First-principles data

- CsRh2As2 (space group I4/mmm, No. 139): r²SCAN+rVV10 spin polarisation of the current, negative for the minority spin 0.00 %, root-mean-square Fermi velocity 5.98 10⁵ m/s, lowest plasma frequency of any direction 1.45 eV, resistivity times mean free path 27.0 10⁻¹⁶ Ω m², resistivity times mean free path, along the best axis 19.3 10⁻¹⁶ Ω m², resistivity times mean free path, along the worst axis 137.1 10⁻¹⁶ Ω m²
- Ba3Sc(CO3)F7 (space group Cmcm, No. 63): BSE on r²SCAN linear dichroism of the C K edge 25.90 Mb, depth of the C K edge's first peak under the conduction band by the Bethe-Salpeter equation 5.3 eV
- chalcopyrite cadmium silicon arsenide: r²SCAN+rVV10 magnetic moment 0.00 μB per atom
- barium cadmium tantalate (space group P-3m1, No. 164): r²SCANh computed least direct gap 5.12 eV, density 7.89 g/cm³, energy above competing phases -53 meV/atom